Computed values

At the r²SCAN + spin-orbit coupling level, hole-type charge carriers in indium sesquitelluride (In2Te3) (space group Cc) (remark: The undoped crystal's own electrons and holes change the coefficient by 10 μV/K or more up to 10¹⁸ per cm³ at 900 K, and the second set's often at heavier doping and lower temperature too. Those values hang on the gap, and on giving electrons and holes the same relaxation time. r2SCAN usually makes a gap too narrow. HSE06 gives these bands a gap of 1.03 eV) shows a Seebeck coefficient at 600 K (doping 1e+18 per cm³) of 529 μV/K, a Seebeck coefficient at 600 K (doping 1e+19 per cm³) of 335 μV/K, a Seebeck coefficient at 600 K (doping 1e+20 per cm³) of 167 μV/K and a Seebeck coefficient at 600 K (doping 1e+21 per cm³) of 64 μV/K. At the r²SCAN + spin-orbit coupling level, hole-type charge carriers in ZnPtTeO6 (space group P-31c) shows a Seebeck coefficient at 600 K (doping 1e+18 per cm³) of 829 μV/K, a Seebeck coefficient at 600 K (doping 1e+19 per cm³) of 631 μV/K, a Seebeck coefficient at 600 K (doping 1e+20 per cm³) of 432 μV/K and a Seebeck coefficient at 600 K (doping 1e+21 per cm³) of 232 μV/K. According to HSE06 + spin-orbit coupling, holes in PbVO3Cl (space group Pnma) has a Seebeck coefficient at 600 K (doping 1e+18 per cm³) of 755 μV/K, a Seebeck coefficient at 600 K (doping 1e+19 per cm³) of 557 μV/K, a Seebeck coefficient at 600 K (doping 1e+20 per cm³) of 360 μV/K and a Seebeck coefficient at 600 K (doping 1e+21 per cm³) of 172 μV/K. At the HSE06 + spin-orbit coupling level, hole-type charge carriers in AgHg2GaS4 (space group I-42m) shows a Seebeck coefficient at 600 K (doping 1e+18 per cm³) of 704 μV/K, a Seebeck coefficient at 600 K (doping 1e+19 per cm³) of 506 μV/K, a Seebeck coefficient at 600 K (doping 1e+20 per cm³) of 312 μV/K and a Seebeck coefficient at 600 K (doping 1e+21 per cm³) of 142 μV/K. At the r²SCAN + spin-orbit coupling level, free carriers (electrons) in AsSe2 (space group C2/m) (remark: The undoped crystal's own electrons and holes change the coefficient by 10 μV/K or more up to 10¹⁹ per cm³ at 900 K, and the second set's often at heavier doping and lower temperature too. Those values hang on the gap, and on giving electrons and holes the same relaxation time. r2SCAN usually makes a gap too narrow. HSE06 gives these bands a gap of 1.06 eV) shows a Seebeck coefficient at 600 K (doping 1e+18 per cm³) of -605 μV/K, a Seebeck coefficient at 600 K (doping 1e+19 per cm³) of -416 μV/K, a Seebeck coefficient at 600 K (doping 1e+20 per cm³) of -227 μV/K and a Seebeck coefficient at 600 K (doping 1e+21 per cm³) of -74 μV/K. At the HSE06 + spin-orbit coupling level, hole-type charge carriers in BaPd(PO4)2 (space group C2/m) shows a Seebeck coefficient at 600 K (doping 1e+18 per cm³) of 754 μV/K, a Seebeck coefficient at 600 K (doping 1e+19 per cm³) of 555 μV/K, a Seebeck coefficient at 600 K (doping 1e+20 per cm³) of 356 μV/K and a Seebeck coefficient at 600 K (doping 1e+21 per cm³) of 155 μV/K. According to HSE06 + spin-orbit coupling, free carriers (electrons) in Ca4(CN2)N2 (space group Pnma) has a Seebeck coefficient at 600 K (doping 1e+18 per cm³) of -508 μV/K, a Seebeck coefficient at 600 K (doping 1e+19 per cm³) of -313 μV/K, a Seebeck coefficient at 600 K (doping 1e+20 per cm³) of -136 μV/K and a Seebeck coefficient at 600 K (doping 1e+21 per cm³) of -33 μV/K. According to r²SCAN + spin-orbit coupling, electrons in LuAlO3 (space group Imma) has a Seebeck coefficient at 600 K (doping 1e+18 per cm³) of -544 μV/K, a Seebeck coefficient at 600 K (doping 1e+19 per cm³) of -347 μV/K, a Seebeck coefficient at 600 K (doping 1e+20 per cm³) of -164 μV/K and a Seebeck coefficient at 600 K (doping 1e+21 per cm³) of -48 μV/K.